First-principles data

At the an optimally tuned hybrid (PBE-based, with a spin-orbit correction) level, NH4NaLi2Lu3Be2F17 in R3 shows a calculated band gap indirectness (E_dir − Eg) from the optimally tuned hybrid of 0.02 eV. At the an optimally tuned hybrid (PBE-based, with a spin-orbit correction) level, BeGa2SiAs4 in I-4 shows a calculated band gap indirectness (E_dir − Eg) from the optimally tuned hybrid of 0.16 eV.